Relaxed structures from a DFT study of these cases:
- dimethylbis(methylcyclopentadienyl)hafnium adsorbed on a full inhibitor layer of acetylacetone (enol) (bound by Hacac + OH* → C5H7O2* + H2O; 3.3 per nm²) on amorphous HfO2 with 6.7 OH per nm²
- the reaction [C5H7O2]* + Hf(MeCp)2Me2 → Me* + [C5H7O2]Hf(MeCp)2Me* (Hf(MeCp)2Me2 = dimethylbis(methylcyclopentadienyl)hafnium) at a full inhibitor layer of acetylacetone (enol) (bound by Hacac + OH* → C5H7O2* + H2O; 3.3 per nm²) on amorphous HfO2 with 6.7 OH per nm²
- the reaction O-H* + Hf(MeCp)2Me2 → O-Hf(MeCp)2Me* + CH4 (Hf(MeCp)2Me2 = dimethylbis(methylcyclopentadienyl)hafnium) at a full inhibitor layer of acetylacetone (enol) (bound by Hacac + OH* → C5H7O2* + H2O; 3.3 per nm²) on amorphous HfO2 with 6.7 OH per nm²
- the reaction O-H* + Hf(MeCp)2Me2 → O-Hf(MeCp)Me2* + MeCpH (Hf(MeCp)2Me2 = dimethylbis(methylcyclopentadienyl)hafnium) at a full inhibitor layer of acetylacetone (enol) (bound by Hacac + OH* → C5H7O2* + H2O; 3.3 per nm²) on amorphous HfO2 with 6.7 OH per nm²
- dimethylbis(methylcyclopentadienyl)hafnium adsorbed on a full inhibitor layer of acetylacetone (enol) (bound by Hacac + OH* → C5H7O2* + H2O; 3.3 per nm²), less one molecule per cell, on amorphous HfO2 with 6.7 OH per nm²
- the reaction O-H* + Hf(MeCp)2Me2 → O-Hf(MeCp)2Me* + CH4 (Hf(MeCp)2Me2 = dimethylbis(methylcyclopentadienyl)hafnium) at a full inhibitor layer of acetylacetone (enol) (bound by Hacac + OH* → C5H7O2* + H2O; 3.3 per nm²), less one molecule per cell, on amorphous HfO2 with 6.7 OH per nm²
- the reaction [C5H7O2]* + Hf(MeCp)2Me2 → Me* + [C5H7O2]Hf(MeCp)2Me* (Hf(MeCp)2Me2 = dimethylbis(methylcyclopentadienyl)hafnium) at a full inhibitor layer of acetylacetone (enol) (bound by Hacac + OH* → C5H7O2* + H2O; 3.3 per nm²), less one molecule per cell, on amorphous HfO2 with 6.7 OH per nm²
- the reaction O-H* + Hf(MeCp)2Me2 → O-Hf(MeCp)Me2* + MeCpH (Hf(MeCp)2Me2 = dimethylbis(methylcyclopentadienyl)hafnium) at a full inhibitor layer of acetylacetone (enol) (bound by Hacac + OH* → C5H7O2* + H2O; 3.3 per nm²), less one molecule per cell, on amorphous HfO2 with 6.7 OH per nm²

They can include metastable forms and reference structures, such as a clean host or a free molecule. Learned potentials proposed many of the starting structures, and made any amorphous part.

A slab (C29H52Hf29O66), relaxed in r2SCAN+rVV10 with the first 49 atoms held:
176
Lattice="11.0452 0 0 -0.3012 10.8186 0 0 0 35" pbc="T T F"
H 3.936 6.808 6
O 4.147 7.473 6.655
H 0.503 1.544 7.021
H 2.618 3.776 7.005
O 1.034 0.885 7.479
O 1.971 3.436 7.627
H 6.892 8.544 7.691
O 1.544 9.102 7.869
O 9.528 8.735 8.066
Hf 3.057 7.979 8.209
H 4.377 10.627 8.22
O 2.018 6.307 8.3
O 4.565 9.685 8.311
O 6.901 8.257 8.61
Hf -0.088 9.996 8.559
O 10.165 4.413 8.75
Hf 2.333 1.742 8.914
O 4.261 1.958 8.916
Hf 1.026 4.792 8.981
H 6.879 6.044 8.958
O 9.872 0.572 9.287
O 6.962 5.309 9.578
O 7.571 2.533 9.751
Hf 8.725 8.243 9.782
O 1.72 0.124 9.932
Hf 5.617 9.168 10.042
O 1.548 3.061 10.13
Hf 8.717 4.309 10.109
O 3.958 7.954 10.117
Hf 5.618 2.347 10.356
O 9.403 6.454 10.389
O 10.53 9.066 10.431
O 5.564 0.263 10.567
Hf 8.797 1.012 10.78
O 7.66 9.826 10.836
O 0.983 5.385 10.872
O 5.046 4.194 10.951
O 6.887 7.56 10.973
O 9.74 2.813 11.216
Hf 6.206 5.764 11.69
O 1.466 8.172 11.661
Hf 0.733 10.249 11.7
Hf -0.152 6.857 11.828
Hf 0.517 3.438 11.92
O 7.726 4.499 11.956
O 4.279 2.079 12.061
O 6.846 1.814 12.203
Hf 3.387 7.977 12.179
O 5.192 9.052 12.168
O 9.976 0.18 12.259
O 1.014 1.496 12.359
O 4.185 6.155 12.377
O 10.286 5.044 12.597
O 2.797 10.201 12.605
Hf 5.131 0.315 12.681
Hf 7.366 8.684 12.747
Hf 4.056 3.938 12.82
O 9.417 8.115 12.772
O 2.066 4.1 13.154
O 6.808 6.87 13.479
O 6.666 10.459 13.492
Hf 7.424 3.2 13.587
O 5.798 4.375 13.597
O 0.441 9.923 13.721
O 0.396 6.86 13.908
Hf 10.762 1.083 13.983
O -0.038 3.156 14.183
O 8.846 1.781 14.274
O 3.001 8.109 14.261
O 3.848 2.769 14.607
Hf 10.255 5.14 14.581
O 4.409 0.169 14.664
Hf 10.122 8.621 14.707
Hf 2.233 10.112 14.737
O 8.287 4.768 14.766
O 7.942 8.751 14.815
Hf 7.869 0.188 15.122
O 1.53 1.221 15.098
O 6.525 1.931 15.052
Hf 1.924 3.323 15.058
H 5.051 6.277 15.051
O 3.222 5.251 15.305
Hf 7.5 6.678 15.429
Hf 1.863 6.842 15.373
O 9.599 10.541 15.398
O 9.554 6.865 15.615
O 0.785 4.978 15.839
O 0.965 8.65 15.834
O 5.481 6.338 15.923
Hf 4.83 1.675 16.038
O 6.209 10.813 16.639
H 6.475 3.925 16.792
O 3.166 0.059 16.881
O 3.054 3.089 16.914
O 5.546 3.659 16.878
H 6.05 9.919 16.968
Hf 4.131 5.11 17.074
H 0.5 0.129 17.199
O 7.717 5.352 17.223
O 7.391 8.014 17.196
O 2.759 6.812 17.275
H 2.677 2.92 17.788
H 0.768 9.446 17.843
C 2.479 0.226 17.961
H 2.603 7.362 18.044
C 0.783 10.523 18.021
O 5.071 1.503 18.241
H 9.067 9.87 18.239
C 8.279 5.554 18.34
C 8.096 7.99 18.251
H 9.34 3.733 18.614
O 5.136 6.258 18.646
C 8.598 6.824 18.835
O 3.112 4.528 18.931
C 8.367 9.327 18.884
H 7.453 9.922 18.915
H 0.316 10.762 18.974
C 2.976 0.88 19.092
C 8.587 4.324 19.145
C 4.278 1.402 19.206
H 7.686 3.707 19.207
H 5.415 8.757 19.515
C 4.676 6.782 19.707
H 9.141 6.901 19.768
H 8.793 9.242 19.882
H 2.333 0.93 19.96
C 2.835 5.188 19.987
H 8.952 4.554 20.145
H 0.785 4.714 20.211
H -0.078 8.724 20.217
C 5.426 7.955 20.26
H 5.089 2.92 20.448
C 3.525 6.332 20.378
H 6.472 7.678 20.41
C 4.784 1.875 20.54
H 8.516 0.755 20.712
H 0.181 0.97 20.685
H 5.673 1.299 20.805
C 1.702 4.653 20.806
H 1.869 3.594 21.017
H 5 8.318 21.193
C 0.379 8.51 21.172
H 2.127 9.882 21.2
H 4.043 1.781 21.333
H 3.213 6.845 21.277
H 8.186 2.272 21.542
C 0.026 1.068 21.749
C 8.483 1.23 21.693
H 1.56 5.202 21.734
C 1.544 9.117 21.69
H 10.12 6.907 22.011
H 8.114 9.109 22.021
C -0.063 7.548 22.115
H 7.704 0.745 22.282
C 9.807 1.17 22.378
H 2.102 1.157 22.578
C 1.036 1.184 22.743
C 1.803 8.548 22.957
C 8.548 9.117 23.027
C 0.821 7.555 23.218
Hf 10.672 9.828 23.158
H 8.467 8.095 23.413
H 2.615 8.812 23.62
H 7.903 9.751 23.646
C 10.045 1.309 23.766
C 0.395 1.337 23.99
H 1.382 5.712 24.136
C 0.803 6.61 24.373
H 9.281 1.364 24.528
H 10.834 6.29 24.613
H 0.881 1.417 24.949
H 1.239 7.058 25.265
C -0.213 9.501 25.369
H 10.453 8.502 25.608
H 0.804 9.558 25.774
H 10.224 10.221 25.925

A slab (C29H52Hf29O66), relaxed in r2SCAN+rVV10 with the first 49 atoms held:
176
Lattice="11.0452 0 0 -0.3012 10.8186 0 0 0 35" pbc="T T F"
H 3.936 6.808 6
O 4.147 7.473 6.655
H 0.503 1.544 7.021
H 2.618 3.776 7.005
O 1.034 0.885 7.479
O 1.971 3.436 7.627
H 6.892 8.544 7.691
O 1.544 9.102 7.869
O 9.528 8.735 8.066
Hf 3.057 7.979 8.209
H 4.377 10.627 8.22
O 2.018 6.307 8.3
O 4.565 9.685 8.311
O 6.901 8.257 8.61
Hf -0.088 9.996 8.559
O 10.165 4.413 8.75
Hf 2.333 1.742 8.914
O 4.261 1.958 8.916
Hf 1.026 4.792 8.981
H 6.879 6.044 8.958
O 9.872 0.572 9.287
O 6.962 5.309 9.578
O 7.571 2.533 9.751
Hf 8.725 8.243 9.782
O 1.72 0.124 9.932
Hf 5.617 9.168 10.042
O 1.548 3.061 10.13
Hf 8.717 4.309 10.109
O 3.958 7.954 10.117
Hf 5.618 2.347 10.356
O 9.403 6.454 10.389
O 10.53 9.066 10.431
O 5.564 0.263 10.567
Hf 8.797 1.012 10.78
O 7.66 9.826 10.836
O 0.983 5.385 10.872
O 5.046 4.194 10.951
O 6.887 7.56 10.973
O 9.74 2.813 11.216
Hf 6.206 5.764 11.69
O 1.466 8.172 11.661
Hf 0.733 10.249 11.7
Hf -0.152 6.857 11.828
Hf 0.517 3.438 11.92
O 7.726 4.499 11.956
O 4.279 2.079 12.061
O 6.846 1.814 12.203
Hf 3.387 7.977 12.179
O 5.192 9.052 12.168
O 9.977 0.18 12.258
O 1.014 1.497 12.359
O 4.185 6.155 12.379
O 10.288 5.044 12.597
O 2.796 10.202 12.606
Hf 5.133 0.316 12.681
Hf 7.366 8.681 12.749
Hf 4.057 3.937 12.821
O 9.415 8.115 12.775
O 2.067 4.101 13.157
O 6.806 6.868 13.48
O 6.668 10.458 13.494
Hf 7.424 3.199 13.588
O 5.798 4.372 13.6
O 0.439 9.923 13.72
O 0.396 6.862 13.908
Hf 10.761 1.083 13.982
O -0.038 3.157 14.185
O 8.846 1.78 14.276
O 3.003 8.111 14.261
O 3.847 2.769 14.612
Hf 10.258 5.141 14.581
O 4.411 0.17 14.661
Hf 10.122 8.62 14.71
Hf 2.235 10.114 14.732
O 8.29 4.768 14.762
O 7.938 8.746 14.823
Hf 7.869 0.188 15.124
O 1.529 1.222 15.095
O 6.527 1.933 15.056
Hf 1.924 3.323 15.06
H 5.049 6.289 15.063
O 3.223 5.251 15.309
Hf 7.501 6.673 15.431
Hf 1.865 6.846 15.373
O 9.597 10.54 15.395
O 9.555 6.863 15.616
O 0.788 4.98 15.842
O 0.963 8.65 15.835
O 5.482 6.34 15.934
Hf 4.831 1.675 16.042
O 6.203 10.816 16.641
H 6.468 3.926 16.797
O 3.164 0.057 16.872
O 3.051 3.09 16.923
O 5.54 3.655 16.884
H 6.027 9.923 16.963
H 0.51 0.152 17.124
Hf 4.125 5.109 17.078
O 7.715 5.333 17.21
O 7.412 7.996 17.215
O 2.78 6.835 17.263
H 2.665 2.92 17.792
H 0.72 9.479 17.843
C 2.466 0.229 17.945
H 2.62 7.385 18.033
C 0.757 10.563 17.978
O 5.06 1.495 18.248
C 8.303 5.514 18.317
C 8.117 7.952 18.269
H 9.157 9.792 18.362
H 9.384 3.7 18.539
O 5.143 6.233 18.665
C 8.632 6.776 18.826
H 0.571 0.037 18.906
O 3.058 4.571 18.924
C 8.381 9.273 18.937
H 7.49 9.902 18.89
C 2.965 0.855 19.09
H 7.736 3.644 19.149
C 8.63 4.27 19.092
C 4.268 1.371 19.212
H 5.497 8.728 19.541
C 4.675 6.785 19.707
H 9.196 6.838 19.747
C 2.759 5.272 19.947
H 2.32 0.891 19.957
H 8.716 9.165 19.969
H 9.005 4.481 20.093
H 0.685 4.905 20.081
C 3.479 6.4 20.339
C 5.465 7.923 20.28
H 0.011 9.068 20.252
H 6.496 7.601 20.441
H 4.926 2.906 20.518
H 0.055 1.003 20.601
C 4.774 1.823 20.553
H 5.746 1.364 20.74
C 1.566 4.815 20.726
H 8.4 0.688 20.777
H 1.669 3.754 20.97
H 3.154 6.943 21.216
H 5.04 8.299 21.21
C 0.382 8.755 21.216
H 4.093 1.583 21.369
H 2.29 9.892 21.409
H 8.066 2.268 21.48
H 1.407 5.395 21.632
C 10.987 1.175 21.662
C 8.396 1.251 21.712
C 1.583 9.192 21.832
H 9.887 7.301 21.909
C 10.825 7.808 22.076
C 9.75 1.286 22.338
H 7.657 0.806 22.379
H 2.049 1.384 22.387
H 8.077 9.198 22.419
C 0.99 1.384 22.6
C 1.728 8.52 23.069
C 0.599 7.675 23.217
Hf 10.713 10.04 23.219
C 8.6 9.308 23.377
C 10.042 1.534 23.7
H 3.659 7.888 23.726
C 0.397 1.617 23.86
H 8.587 8.323 23.857
C 2.892 8.619 23.998
H 3.355 9.607 23.959
H 7.998 9.984 23.994
H 0.396 7.05 24.075
H 9.309 1.627 24.489
H 0.92 1.79 24.787
H 2.598 8.42 25.029
C 0.131 9.896 25.408
H 1.126 10.263 25.682
H 0.061 8.865 25.769
H 10.456 10.496 25.976

A slab (C29H52Hf29O66), relaxed in r2SCAN+rVV10 with the first 49 atoms held:
176
Lattice="11.0452 0 0 -0.3012 10.8186 0 0 0 35" pbc="T T F"
H 3.936 6.808 6
O 4.147 7.473 6.655
H 0.503 1.544 7.021
H 2.618 3.776 7.005
O 1.034 0.885 7.479
O 1.971 3.436 7.627
H 6.892 8.544 7.691
O 1.544 9.102 7.869
O 9.528 8.735 8.066
Hf 3.057 7.979 8.209
H 4.377 10.627 8.22
O 2.018 6.307 8.3
O 4.565 9.685 8.311
O 6.901 8.257 8.61
Hf -0.088 9.996 8.559
O 10.165 4.413 8.75
Hf 2.333 1.742 8.914
O 4.261 1.958 8.916
Hf 1.026 4.792 8.981
H 6.879 6.044 8.958
O 9.872 0.572 9.287
O 6.962 5.309 9.578
O 7.571 2.533 9.751
Hf 8.725 8.243 9.782
O 1.72 0.124 9.932
Hf 5.617 9.168 10.042
O 1.548 3.061 10.13
Hf 8.717 4.309 10.109
O 3.958 7.954 10.117
Hf 5.618 2.347 10.356
O 9.403 6.454 10.389
O 10.53 9.066 10.431
O 5.564 0.263 10.567
Hf 8.797 1.012 10.78
O 7.66 9.826 10.836
O 0.983 5.385 10.872
O 5.046 4.194 10.951
O 6.887 7.56 10.973
O 9.74 2.813 11.216
Hf 6.206 5.764 11.69
O 1.466 8.172 11.661
Hf 0.733 10.249 11.7
Hf -0.152 6.857 11.828
Hf 0.517 3.438 11.92
O 7.726 4.499 11.956
O 4.279 2.079 12.061
O 6.846 1.814 12.203
Hf 3.387 7.977 12.179
O 5.192 9.052 12.168
O 9.975 0.169 12.244
O 1.011 1.498 12.372
O 4.149 6.143 12.38
O 10.295 5.042 12.586
O 2.805 10.184 12.619
Hf 5.155 0.317 12.682
O 9.397 8.115 12.749
Hf 4.004 3.958 12.761
Hf 7.345 8.695 12.759
O 2.024 4.143 13.189
O 6.782 6.865 13.436
Hf 7.395 3.193 13.628
O 5.758 4.348 13.589
O 6.605 10.428 13.589
O 0.45 9.887 13.712
O 0.417 6.9 13.884
Hf 10.702 1.049 13.966
O -0.081 3.126 14.223
O 8.807 1.774 14.294
O 3.063 8.111 14.31
Hf 10.345 5.156 14.549
O 4.358 0.347 14.619
O 3.746 3.002 14.62
O 8.367 4.746 14.672
Hf 10.099 8.591 14.677
Hf 2.251 10.161 14.722
O 7.946 8.695 14.815
O 1.504 1.14 15.07
Hf 1.831 3.186 15.109
Hf 7.869 0.178 15.225
O 6.484 1.936 15.235
O 9.595 10.514 15.337
Hf 7.493 6.62 15.351
Hf 1.877 6.982 15.486
H 4.874 7.162 15.454
O 9.588 6.813 15.568
O 1.033 5.024 15.704
O 0.95 8.669 15.89
Hf 4.648 1.868 16.045
O 5.533 6.731 16.012
H 6.043 4.01 16.68
O 5.085 3.9 16.84
O 3.34 0.086 16.851
O 3.079 6.493 16.939
O 2.67 2.762 16.976
O 7.299 5.2 16.959
O 6.96 10.503 17.038
H 9.047 3.159 17.224
H 7.104 9.553 17.205
O 7.754 7.77 17.262
H 0.821 0.042 17.742
H 2.85 3.38 17.698
C 8.238 5.009 17.832
Hf 4.68 5.71 17.82
H 1.208 9.276 17.915
O 5.387 1.523 17.983
C 2.902 0.054 18.073
C 8.561 3.583 18.114
H 1.151 5.063 18.067
C 8.54 7.406 18.187
H 7.638 3.017 18.262
C 1.256 10.287 18.315
C 8.877 6.065 18.445
H 9.977 8.926 18.375
O 5.216 7.458 18.826
H 9.225 3.472 18.967
C 9.159 8.512 18.976
C 4.863 1.178 19.079
C 0.801 5.29 19.062
H 8.436 9.315 19.112
C 3.622 0.534 19.162
O 3.536 4.913 19.242
H 9.594 5.859 19.217
H 1.101 7.479 19.167
H 6.131 9.823 19.216
H 8.836 0.8 19.398
O 6.155 4.979 19.427
H 0.998 10.299 19.373
C 0.776 6.567 19.643
C 5.91 7.813 19.842
H 10.519 1.045 19.893
H 0.307 3.289 19.905
H 9.559 8.182 19.928
C 0.377 4.359 20.038
H 3.208 0.343 20.142
H 6.678 1.213 20.15
C 5.918 9.271 20.135
C 9.496 0.95 20.253
C 5.651 1.55 20.289
H 5.674 2.642 20.31
C 6.7 5.555 20.405
H 4.915 9.557 20.458
H 2.962 8.006 20.615
C 6.61 6.934 20.656
H 9.211 1.856 20.785
H 9.431 0.096 20.926
Hf 2.51 5.202 20.863
H 6.633 9.536 20.913
C 0.273 6.459 20.973
H 8.607 4.974 21.132
H 5.25 1.162 21.222
H 3.269 2.218 21.247
H 7.415 3.668 21.153
C 0.021 5.094 21.207
C 7.559 4.733 21.329
C 3.153 7.298 21.429
H 7.145 7.339 21.506
H 4.223 7.315 21.644
H 0.485 8.493 21.623
H 5.204 4.032 21.715
C 3.212 3.059 21.92
C -0.007 7.571 21.931
H 0.443 2.213 21.954
H 9.963 7.769 21.994
H 10.696 4.682 22.132
C 4.235 4.007 22.177
H 2.646 7.673 22.323
H 7.358 4.971 22.375
C 2.092 3.382 22.723
C 0.879 2.529 22.903
H 0.334 7.331 22.94
C 3.729 4.949 23.093
C 2.406 4.569 23.421
H 1.143 1.622 23.454
H 0.108 3.042 23.479
H 4.25 5.815 23.468
H 1.745 5.089 24.101

A slab (C28H48Hf29O66), relaxed in r2SCAN+rVV10 with the first 49 atoms held:
171
Lattice="11.0452 0 0 -0.3012 10.8186 0 0 0 35" pbc="T T F"
H 3.936 6.808 6
O 4.147 7.473 6.655
H 0.503 1.544 7.021
H 2.618 3.776 7.005
O 1.034 0.885 7.479
O 1.971 3.436 7.627
H 6.892 8.544 7.691
O 1.544 9.102 7.869
O 9.528 8.735 8.066
Hf 3.057 7.979 8.209
H 4.377 10.627 8.22
O 2.018 6.307 8.3
O 4.565 9.685 8.311
O 6.901 8.257 8.61
Hf -0.088 9.996 8.559
O 10.165 4.413 8.75
Hf 2.333 1.742 8.914
O 4.261 1.958 8.916
Hf 1.026 4.792 8.981
H 6.879 6.044 8.958
O 9.872 0.572 9.287
O 6.962 5.309 9.578
O 7.571 2.533 9.751
Hf 8.725 8.243 9.782
O 1.72 0.124 9.932
Hf 5.617 9.168 10.042
O 1.548 3.061 10.13
Hf 8.717 4.309 10.109
O 3.958 7.954 10.117
Hf 5.618 2.347 10.356
O 9.403 6.454 10.389
O 10.53 9.066 10.431
O 5.564 0.263 10.567
Hf 8.797 1.012 10.78
O 7.66 9.826 10.836
O 0.983 5.385 10.872
O 5.046 4.194 10.951
O 6.887 7.56 10.973
O 9.74 2.813 11.216
Hf 6.206 5.764 11.69
O 1.466 8.172 11.661
Hf 0.733 10.249 11.7
Hf -0.152 6.857 11.828
Hf 0.517 3.438 11.92
O 7.726 4.499 11.956
O 4.279 2.079 12.061
O 6.846 1.814 12.203
Hf 3.387 7.977 12.179
O 5.192 9.052 12.168
O 9.973 0.171 12.244
O 1.009 1.498 12.371
O 4.15 6.142 12.382
O 10.295 5.04 12.581
O 2.806 10.188 12.615
Hf 5.158 0.317 12.678
Hf 4.004 3.957 12.764
O 9.392 8.118 12.751
Hf 7.343 8.688 12.766
O 2.024 4.141 13.192
O 6.78 6.858 13.445
Hf 7.397 3.193 13.625
O 5.758 4.344 13.594
O 6.609 10.425 13.592
O 0.449 9.89 13.711
O 0.423 6.898 13.875
Hf 10.699 1.05 13.964
O -0.082 3.126 14.224
O 8.803 1.774 14.3
O 3.061 8.125 14.306
Hf 10.355 5.155 14.543
O 4.359 0.365 14.607
O 3.746 3.013 14.633
O 8.377 4.741 14.659
Hf 10.098 8.594 14.676
Hf 2.255 10.169 14.713
O 7.939 8.681 14.837
O 1.501 1.143 15.065
Hf 1.826 3.188 15.115
Hf 7.865 0.172 15.233
O 6.486 1.934 15.254
O 9.589 10.513 15.33
Hf 7.5 6.601 15.359
O 9.592 6.81 15.542
Hf 1.876 6.989 15.481
H 4.902 7.206 15.542
O 1.037 5.028 15.712
O 0.94 8.669 15.887
Hf 4.649 1.871 16.05
O 5.564 6.751 16.076
H 6.008 4.028 16.741
O 3.352 0.081 16.821
H 8.855 3.022 16.843
O 5.044 3.911 16.877
O 7.317 5.146 16.941
O 3.084 6.539 16.933
O 2.646 2.743 16.991
O 6.967 10.46 17.04
H 7.13 9.518 17.215
O 7.866 7.663 17.337
H 0.845 0.262 17.672
H 2.809 3.406 17.675
C 8.335 4.873 17.693
C 8.625 3.418 17.841
H 1.056 9.424 17.845
Hf 4.64 5.719 17.86
C 2.9 0.049 18.04
O 5.407 1.507 17.992
H 7.719 2.897 18.169
C 8.716 7.245 18.174
C 9.074 5.872 18.293
C 1.2 10.423 18.254
H 9.452 3.209 18.513
H 0.965 6.303 18.636
H 10.366 8.484 18.561
H 9.888 5.596 18.94
O 5.242 7.454 18.859
C 9.385 8.291 19.006
H 8.808 9.213 18.966
C 3.661 0.434 19.137
C 4.885 1.114 19.074
H 0.655 3.016 19.198
H 6.397 9.786 19.201
O 3.435 5.05 19.292
H 0.926 10.449 19.306
O 6.126 4.933 19.376
H 2.777 8.112 19.373
C 1.063 6.72 19.628
C 6.057 7.778 19.795
C 2.029 7.675 20.019
H 9.565 7.976 20.032
H 3.232 0.259 20.113
C 6.126 9.233 20.105
H 6.663 1.229 20.221
C 0.285 2.895 20.22
C 5.614 1.515 20.317
H -0.027 1.851 20.329
H 3.162 2.482 20.287
H 10.439 3.511 20.344
C 6.797 5.489 20.287
H 5.585 2.609 20.366
H 5.127 9.576 20.38
C 6.827 6.874 20.51
H 8.038 3.779 20.614
H 10.569 5.643 20.835
C 0.337 6.348 20.783
H 6.825 9.456 20.91
Hf 2.595 5.405 21.021
H 5.186 1.09 21.223
C 2.699 2.921 21.151
C 1.325 3.255 21.229
C 7.592 4.588 21.193
H 7.448 7.254 21.309
C 1.881 7.926 21.405
H 8.361 5.131 21.743
H 3.572 9.189 21.805
H 6.915 4.132 21.922
C 0.85 7.085 21.878
H 4.611 7.24 21.991
C 2.582 8.971 22.205
H 2.007 9.903 22.194
C 3.339 3.365 22.323
C 4.201 6.292 22.338
H 4.392 3.29 22.543
C 1.122 3.886 22.486
H 5.045 5.612 22.488
H 0.177 4.257 22.855
H 0.512 7.021 22.904
C 2.358 3.967 23.151
H 2.702 8.67 23.246
H 3.772 6.474 23.332
H 2.536 4.427 24.111

A slab (C15H32Hf28O66), relaxed in r2SCAN+rVV10 with the first 49 atoms held:
141
Lattice="11.0452 0 0 -0.3012 10.8186 0 0 0 30" pbc="T T F"
H 3.936 6.808 6
O 4.147 7.473 6.655
H 0.503 1.544 7.021
H 2.618 3.776 7.005
O 1.034 0.885 7.479
O 1.971 3.436 7.627
H 6.892 8.544 7.691
O 1.544 9.102 7.87
O 9.528 8.735 8.066
Hf 3.057 7.979 8.209
H 4.377 10.627 8.22
O 2.018 6.307 8.3
O 4.565 9.685 8.312
O 6.901 8.257 8.61
Hf -0.088 9.996 8.559
O 10.165 4.413 8.75
Hf 2.333 1.742 8.914
O 4.261 1.958 8.916
Hf 1.026 4.792 8.981
H 6.879 6.044 8.958
O 9.872 0.572 9.287
O 6.962 5.309 9.578
O 7.571 2.533 9.751
Hf 8.725 8.243 9.782
O 1.72 0.124 9.932
Hf 5.617 9.168 10.042
O 1.548 3.061 10.13
Hf 8.717 4.309 10.109
O 3.958 7.954 10.117
Hf 5.618 2.347 10.356
O 9.403 6.454 10.389
O 10.53 9.066 10.431
O 5.564 0.263 10.567
Hf 8.797 1.012 10.78
O 7.66 9.826 10.836
O 0.983 5.385 10.872
O 5.046 4.194 10.951
O 6.887 7.56 10.973
O 9.74 2.813 11.216
Hf 6.206 5.764 11.69
O 1.466 8.172 11.661
Hf 0.733 10.249 11.7
Hf -0.152 6.857 11.828
Hf 0.517 3.438 11.92
O 7.726 4.499 11.956
O 4.279 2.079 12.061
O 6.846 1.814 12.203
Hf 3.387 7.977 12.179
O 5.192 9.052 12.168
O 9.976 0.18 12.259
O 1.013 1.496 12.359
O 4.185 6.155 12.379
O 10.287 5.044 12.596
O 2.797 10.203 12.606
Hf 5.131 0.315 12.682
Hf 7.366 8.684 12.747
Hf 4.056 3.938 12.821
O 9.417 8.115 12.772
O 2.066 4.097 13.156
O 6.808 6.869 13.477
O 6.666 10.458 13.492
Hf 7.424 3.198 13.587
O 5.798 4.372 13.599
O 0.441 9.924 13.721
O 0.397 6.862 13.905
Hf 10.761 1.083 13.983
O -0.038 3.157 14.185
O 8.846 1.781 14.275
O 3.002 8.111 14.26
O 3.846 2.769 14.615
Hf 10.257 5.14 14.579
O 4.41 0.168 14.666
Hf 10.122 8.622 14.707
Hf 2.232 10.117 14.741
O 8.289 4.768 14.759
O 7.941 8.749 14.817
H 5.048 6.306 15.046
Hf 7.871 0.185 15.123
O 1.529 1.223 15.099
O 6.525 1.926 15.054
Hf 1.921 3.324 15.062
O 3.221 5.252 15.301
Hf 7.502 6.674 15.427
Hf 1.863 6.846 15.368
O 9.599 10.539 15.394
O 9.556 6.863 15.611
O 0.786 4.982 15.841
O 0.964 8.651 15.835
O 5.479 6.351 15.918
Hf 4.83 1.674 16.04
O 6.224 10.807 16.647
H 6.472 3.93 16.792
O 3.162 0.062 16.88
O 3.045 3.104 16.929
O 5.542 3.663 16.869
H 6.082 9.915 16.988
Hf 4.132 5.116 17.064
H 0.51 0.149 17.223
O 7.704 5.332 17.203
O 7.435 7.998 17.212
O 2.777 6.83 17.26
H 2.668 2.927 17.8
H 0.748 9.453 17.86
C 2.49 0.209 17.975
H 2.643 7.413 18.009
C 0.786 10.528 18.042
O 5.075 1.508 18.234
C 8.167 7.948 18.249
H 9.16 9.811 18.197
C 8.292 5.506 18.312
H 9.348 3.68 18.54
O 5.167 6.262 18.626
C 8.65 6.763 18.813
O 3.104 4.583 18.943
C 8.496 9.27 18.88
H 7.595 9.879 18.978
H 0.329 10.777 18.999
C 3.009 0.825 19.115
H 7.696 3.64 19.137
C 8.597 4.257 19.087
C 4.304 1.366 19.214
H 5.52 8.768 19.416
C 4.712 6.829 19.663
H 9.22 6.817 19.731
H 8.991 9.167 19.845
H 2.389 0.826 20.001
C 2.83 5.286 19.969
H 8.964 4.464 20.092
H 0.772 4.841 20.173
C 5.491 7.996 20.189
C 3.539 6.431 20.33
H 6.524 7.688 20.364
C 4.824 1.831 20.546
H 4.999 2.908 20.489
H 5.789 1.358 20.736
C 1.673 4.807 20.792
H 1.832 3.76 21.061
H 5.062 8.408 21.1
H 3.239 6.971 21.217
H 4.142 1.615 21.366
H 1.52 5.4 21.691
